Computed values

| Formula | Space group | Functional | Reflectance dip wavelength [nm] | Reflectance at the dip minimum [%] |
|---|---|---|---|---|
| GaCuTa | I4/mmm | r²SCAN | 460 | 45 |
| Sc3Au2Hg3 | P-62m | r²SCAN | 460 | 42 |
| Au$_3$Ca$_2$Ge | Pmm2 | r²SCAN | 540 | 47 |
| SrCaIrZn | R3m | r2SCAN+rVV10 | 600 | 46 |
| MoZr$_2$ | Cmcm | r²SCAN | 410 | 51 |
| SnTi$_2$P | R3m | r²SCAN | 460 | 46 |
| 1T-HfTe$_2$ | - | r2SCAN+rVV10 | 430 | 22 |
| CuNbSi | P4/nmm | r²SCAN | 480 | 47 |
| Ta$_3$TiMg$_4$N$_8$ | R-3m | r²SCAN | 610 | 7 |
| Ca2RhAu | P4/mmm | r²SCAN | 530 | 57 |
| Pd$_7$Sc | Fm-3m | r²SCAN | 530 | 55 |
| Ni$_{16}$Mg$_6$As$_7$ | Fm-3m | r²SCAN | 390 | 42 |
| Ga$_4$Mg$_5$ | C2/m | r²SCAN | 720 | 61 |
| CaPd2GaGe | P4/nmm | r²SCAN | 390 | 32 |
| LiGe | I4$_1$/amd | r²SCAN | 520 | 54 |
| L12 Rh$_3$Ti | - | r²SCAN | 510 | 63 |